Task: estimate the r²SCAN result for an In atom (bonded to 5 O; to 6 O without the defect; 2.72 Å from the defect) at an O vacancy holding one H (charge +1; as H on metal; the missing O was bonded to 2 In and 1 Ga; nearest metals Ga at 1.8 Å, In at 2.3 Å, In at 2.7 Å, Zn at 3.2 Å and In at 3.5 Å) in low-density a-InGaZnO₄ model with ρ = 4.75 g·cm⁻³ (remark: not checked against measurements; a learned potential made the glass; without the cell's charged background, about 0.2 eV higher per unit of positive charge; with the core hole its sign may differ).
Answer: initial-state chemical shift of the In 1s binding energy from its mean in the defect-free film 0.16 eV and initial-state contribution to the In 1s binding energy shift, referenced to the same atom with no defect present 0.34 eV

Q: What does r²SCAN give for an In atom (bonded to 4 O and 1 H; to 5 O without the defect; 2.23 Å from the defect) at an O vacancy holding two H (charge +2; as one H on metal and a hydroxyl; the missing O was bonded to 2 In, 1 Ga and 1 Zn; nearest metals In at 2.1 Å, Zn at 2.2 Å, In at 2.2 Å, Ga at 2.4 Å and Ga at 3.7 Å) in amorphous 10:1:1 indium-gallium-zinc oxide (remark: not checked against measurements; a learned potential made the glass; without the cell's charged background, about 0.2 eV higher per unit of positive charge; with the core hole its sign may differ)?
A: The initial-state chemical shift of the In 1s binding energy from its mean in the defect-free film is 0.34 eV and the initial-state contribution to the In 1s binding energy shift, referenced to the same atom with no defect present is 0.52 eV.